DFT results

HfNb₂S₆ (hafnium niobium sulfide) (space group P3̄1m, #162) | r2SCAN+D3(BJ) | D_calc 5.098 g cm⁻³ | ⟨dNN⟩ 2.487 angstrom | cell length a 5.970 angstrom | unit cell dimension c 5.874 angstrom | ⟨d⟩ from the S site to its 3 NNs 2.495 angstrom
ordered Sc₃ZnAl₀.₅In₁.₅ (space group I4mm, #107) | r²SCAN | D_calc 5.211 g cm⁻³ | ⟨dNN⟩ 2.952 angstrom | cell length a 4.780 angstrom | unit cell dimension c 21.53 angstrom | mean nearest-neighbour (NN) distance of aluminum for a coordination number of 14 3.202 angstrom | mean nearest-neighbour (NN) distance of indium for a coordination number of 14 3.235 angstrom
kesterite copper manganese tin sulfide | GGA-PBEsol (remark: not the ground state) | D_calc 4.540 g cm⁻³ | ⟨dNN⟩ 2.304 angstrom | cell length a 5.383 angstrom | unit cell dimension c 10.83 angstrom | ⟨d⟩ from the Mn site to its 4 NNs 2.353 angstrom [experimental value: Cu2MnSnS4 (tetragonal, I-42m): density = 4.32 g/cm³ (X-ray density)]
ordered Sr₂NCl₀.₅I₀.₅ (space group R3̄m, #166) | r²SCAN | D_calc 4.474 g cm⁻³ | ⟨dNN⟩ 2.806 angstrom | cell length a 3.959 angstrom | unit cell dimension c 44.36 angstrom | ⟨d⟩ from the Sr site to its 3 NNs 2.644 angstrom
YAg₂GaS₄ (yttrium silver gallium sulfide) (space group I4̄, #82) | HSE | D_calc 4.282 g cm⁻³ | ⟨dNN⟩ 2.402 angstrom | cell length a 5.803 angstrom | unit cell dimension c 11.58 angstrom | ⟨d⟩ from the Y site to its 4 NNs 2.609 angstrom
intermetallic CuGaAl (space group P4/nmm, #129) | r²SCAN | D_calc 5.644 g cm⁻³ | ⟨dNN⟩ 2.481 angstrom | cell length a 4.093 angstrom | unit cell dimension c 5.630 angstrom | smallest separation between any copper atom and another atom 2.475 angstrom
ordered Rb₀.₂₅K₀.₇₅BrF (space group Amm2, #38) | r²SCAN | D_calc 3.362 g cm⁻³ | ⟨dNN⟩ 2.501 angstrom | cell length a 5.512 angstrom | unit-cell parameter b 5.513 angstrom | unit cell dimension c 19.45 angstrom | mean nearest-neighbour (NN) distance of potassium for a coordination number of 5 2.733 angstrom
RbIrS2 (space group R3m) | r²SCAN | D_calc 6.684 g cm⁻³ | ⟨dNN⟩ 2.613 angstrom | cell length a 3.715 angstrom | unit cell dimension c 21.32 angstrom | ⟨d⟩ from the Rb site to its 16 NNs 3.604 angstrom
magnesium niobate (MgNb₂O₆) (space group C2/m, #12) | GGA-PBEsol | D_calc 4.583 g cm⁻³ | ⟨dNN⟩ 1.873 angstrom | cell length a 9.828 angstrom | unit-cell parameter b 3.739 angstrom | unit cell dimension c 6.682 angstrom | conventional unit-cell parameter β 115.4 degrees [experimental value: MgNb2O6 (magnocolumbite, Pbcn): density = 4.99 g/cm³]
V₂AuC (vanadium gold carbide) (space group R3̄m, #166) | r²SCAN | D_calc 10.40 g cm⁻³ | ⟨dNN⟩ 2.207 angstrom | cell length a 2.942 angstrom | unit cell dimension c 19.87 angstrom | ⟨d⟩ from the Au site to its 12 NNs 2.881 angstrom
TaWS₂Te₂ (space group P3m1, #156) | r2SCAN+rVV10 | D_calc 8.396 g cm⁻³ | ⟨dNN⟩ 2.549 angstrom | cell length a 3.425 angstrom | unit cell dimension c 13.32 angstrom | ⟨d⟩ from the Ta site to its 3 NNs 2.449 angstrom
K₂YBiSeS₃ (space group Pm, #6) | r²SCAN | D_calc 4.176 g cm⁻³ | ⟨dNN⟩ 2.896 angstrom | cell length a 7.179 angstrom | unit-cell parameter b 4.123 angstrom | unit cell dimension c 7.777 angstrom | conventional unit-cell parameter β 107.8 degrees